HSE06 ΔSCF on r2SCAN geometries gives an O atom (neighbours Ga at 1.86 Å (which has 4 O), Ga at 1.88 Å (4 O), Ga at 1.91 Å (4 O); 3.26 Å from the defect) at an O vacancy holding one H (charge +1; as H on metal; the missing O was bonded to 3 Ga; nearest metals Ga at 1.9 Å, Ga at 2.1 Å, Ga at 2.1 Å, Ga at 3.0 Å and Ga at 3.2 Å) in Ga2O3 with an amorphous structure (remark: not checked against measurements; a learned potential made the glass; without the cell's charged background, about 0.2 eV higher per unit of positive charge) an oxygen 1s core-level binding energy minus its mean value in the film without defects of 0.36 eV. ωB97M-V//ωB97X-D3(BJ) predicts that the gas-phase ligand exchange Hf(N(CH3)2)3Cp + AlH3 → HfH(N(CH3)2)3 + AlH2Cp (remark: not checked against measurements) has an enthalpy of the singlet transition state for step 1 of 2 relative to the separated reactants at 298 K of -10.8 kJ mol⁻¹. RPBE-D3//r2SCAN+rVV10 gives WCl5 adsorbed on bare Si0.5Ge0.5(100), with buckled dimers (p(2×2)) (coverage 0.82 per nm², reacted: split into WCl3 (on Ge) and 2 × Cl (on Si), 2 W-Cl bonds opened) (remark: the same calculation in r2SCAN+rVV10 missed its lab check; one random arrangement of the alloy; other products may be lower) an E_ads for reactive adsorption from the gas phase (negative if exothermic) of -3.01 eV. RPBE//rev-vdW-DF2 predicts that the Ni(CH2CHCH2)(CH2CHCH)* → Ni(CH2CHCH2)* + CH2CHCH* step on the Ni/Si-terminated NiSi(010) slab (bulk axes ordered b < a < c) has an activation energy from the adsorbed reactant of 0.58 eV. r2SCAN+rVV10 gives the band of the bend of OH bonded to Si (mixed with the Si-O stretch of OH bonded to Si; motion of the slab's own bonds; one mode per cell) at the reacting site before the step B-O-H* + Hf(NMe2)4 → B-O-Hf(NMe2)3* + HNMe2 (earlier: BCl3 binds at O-H and loses Cl as HCl, then H2O replaces the grafted group's Cl with OH, releasing HCl (twice)) on α-cristobalite SiO2(101) with 4.9 single silanols per nm² (1.6 nm² cell) (remark: such values missed their lab check in r2SCAN+rVV10) a harmonic vibrational frequency of 884 1/cm. r2SCAN on HSE06 geometries predicts that Zn on Si's site in 3C-SiC (space group F-43m) (3C polytype, charge 0, spin 1, about C3v symmetry, nucleus: Si with 4 C at 1.85 to 1.89 Å, 1.85 Å from the atom with the most spin, mean of 3 alike) has a spin-up minus spin-down electron count in the atom's Voronoi cell of -0.001 electrons. r2SCAN+rVV10 predicts that an N atom (bonded to 2 C and Hf, and to Al of the surface; one of 2 alike) of intact adsorbed Hf(NEtMe)4 on clean Al(111) (at a coverage of 0.69/nm²) has a smallest bond length d(N–C) of 1.48 Å, a maximum N–C bond length of 1.49 Å, a bonded N–Hf distance of 2.37 Å, an adsorbate–surface N–Al bond length of 1.98 Å and a height relative to the topmost heavy atom of the surface before adsorption of 2.6 Å. r2SCAN+rVV10 gives the reaction Si-N + CH3OH → Si-OCH3 + H-N of one molecule with one Si-N bond in amorphous-phase Si2N2O (averaged over 3 representative bonds) (remark: this method missed its lab check on reaction energies; a learned potential made the glass; at some sites the attacked bond doesn't fully break) a reaction energy ΔE referenced to the isolated molecule and the bare glass, negative if favorable of 2.11 eV. DD-PBE0 on r2SCAN geometries gives an extra Mo atom in amorphous Y2Si2O7 (mean over cells' lowest sites) (remark: not checked against measurements; a learned potential made the glass) a transition level (5+/4+) above E_v of 2.11 eV, a transition level (4+/3+) above E_v of 3.02 eV, a triple donor level (3+/2+) above E_v of 3.97 eV, a double donor level (2+/+) above E_v of 4.77 eV and a donor level (+/0) above E_v of 5.28 eV. r2SCAN-D4//rev-vdW-DF2 gives solid Hf(C5H5)2(CH6B)Cl (CH6B has SMILES [BH3-]C) (hypothetical molecular crystal, P21/c, primitive cell containing 8 f.u., structure prototype: the Zr analog) (remark: the same calculation in rev-vdW-DF2 missed its lab check on differences between like compounds) a ΔE_sub (static, no vibrations) of 100.3 kJ mol⁻¹, a ΔH_sub(298 K) estimated as ΔE_static − 2RT of 95.4 kJ mol⁻¹ and a D4 vdW part of the vibrationless sublimation energy of 55.0 kJ mol⁻¹. DFT-HSE06 gives Rh_{Ga} in wurtzite gallium mononitride (charge +1, spin 1/2, about C1 symmetry, nucleus: Ga with 4 N at 1.93 to 1.99 Å, 3.24 Å from the atom with the most spin) (remark: the isotropic part lacks core polarization) a gallium-69 contact hyperfine constant of 28.4 MHz and a b(⁶⁹Ga) (axial hf term, A∥ = a + 2b) of 1.94 MHz. LAK ΔSCF on r2SCAN geometries predicts that a Ga atom (neighbours O at 1.89, 1.91, 1.94, 1.94 and 2.19 Å; nearest metal Ga at 3.05 Å) in amorphous In-Ga-Zn oxide (In:Ga:Zn = 2:3:1) (defect-free, quenched sample 5) (remark: not checked against measurements; a learned potential made the glass) has a gallium 2p core-level binding energy minus its mean value in the film without defects of 0.31 eV. PBE0-D3(BJ)/SMD//B3LYP-D4 gives Mo–N bond scission by HF(aq) in the MoO2(OH)-NHMoO2OH cluster model of an oxidized Mo nitride surface (3 additional explicit H₂O, etchant at 1 mol L⁻¹, path starting with binding of the new group at the metal center) (remark: this method missed its lab check; the change with temperature is unreliable; the metal has fewer neighbors than in many solids, so may react far more easily than its film; the metal may hold too few waters; ωB97M-V's barriers on metals are below measured ones; forms with a further bridge, which can be much lower, were left out) a log10(k_Eyring/s⁻¹) per bond at 80 °C with 1 mol/L etchant of 9.1. DFT-PBEsol gives (Ge, Ce) co-doped monoclinic ZrO2 (P21/c) with 3.12% Ge and 3.12% Ce on the cation sites (zero stress, one Zr30GeCeO64 special quasirandom structure (SQS)) (remark: not checked against measurements) an average ion-clamped dielectric constant ε_∞ of 5.35. DFT-r2SCAN predicts that an H atom (neighbours Ga at 1.56 Å (which has 3 O); nearest O at 2.37 and 2.48 Å) at an O vacancy holding two H (charge 0; as two H on metals; the missing O was bonded to 2 Ga and 1 Zn; nearest metals Ga at 1.8 Å, Ga at 2.4 Å, Zn at 2.6 Å, Ga at 3.0 Å and Ga at 3.6 Å) in non-crystalline In–Ga–Zn oxide with [In]:[Ga]:[Zn] = 1:4:1 (remark: such values missed their lab check, which had only other elements; a learned potential made the glass; includes a lasting rearrangement of the glass) has a C_Q(²H) of 0.074 MHz and an asymmetry parameter of the nuclear quadrupole interaction of 0.15. TASK on r2SCAN+rVV10 geometries predicts that 2H-MoTe2 (P63/mmc) with Ti on 4.17% of the Mo sites (5.4×10²⁰ cm⁻³) (bulk layered crystal, periodic array of neutral dopants, at the undoped r2SCAN+rVV10 lattice, site symmetry mm2, no spin-orbit coupling) (remark: not checked against measurements; another form is close in energy, and other methods may prefer it) has a majority-spin energy shift due to doping of the lowest-lying state of the split conduction band bottom of -0.331 eV, a majority-spin spectral weight of the lowest CBM sublevel of 7 %, a doping-induced shift of the second-lowest majority-spin CBM sublevel of -0.035 eV, a SW of the second-lowest conduction-band-edge sublevel, majority spin of 31 %, a third-lowest conduction band edge sublevel shift on doping (majority spin) of 0.012 eV and a third-lowest split CB-edge level spectral weight, majority spin of 37 %.